Computed values

Within HSE06-D3(BJ)//r2SCAN+rVV10 with a ωB97M-V cluster correction, the reaction O-SiH3* + H2Se → O-SiH2(SeH)* + H2 (co-reactant's ligand exchange; following O-H* + SiH3(NiPr2) → O-SiH3* + HNiPr2; the grafted Si is bonded to one O of the surface) on α-cristobalite SiO<sub>2</sub>(101) surface with 4.9 single silanol groups/nm² (1.63 nm² supercell) (remark: r2SCAN+rVV10 missed its lab check on barriers) is found to have a ΔE‡ relative to the adsorbed reactants of 1.90 eV, a relative energy of the TS (separated reactants = 0) of 1.44 eV and an E(TS) − E(adsorbed products) of 2.26 eV.